Si32P4O74 supercell representing PSG with Si/P = 8, reaction P=O + HCl → P(Cl)-OH of one molecule with one P=O bond, at one 1.45 Å bond picked for a low transition state, with the attacked P bonded to 4 O, and the double bond's O to 1 P, with the molecule beside it, before it reacts by r2SCAN+rVV10 (remark: the glass is a bond-switching model) → Bader charge of the attacked P 3.80 e, Bader charge of the double bond's O -1.47 e, Bader charge of the molecule's Cl -0.42 e, Bader charge of the transferred H 0.41 e
B/P co-doped amorphous silica (3 B and 2 P per 14 Si, Si28B6P4O75 supercell), reaction P-O + HCl → P-Cl + H-O of one molecule with one P-O bond, at one 1.57 Å bond picked as typical, with the attacked P bonded to 4 O, and the leaving O to 1 P and 1 Si at an angle of 123° to the bond, before the molecule comes by r2SCAN+rVV10 (remark: the glass is a bond-switching model) → Bader charge of the attacked P 3.77 e, Bader charge of the leaving O -1.59 e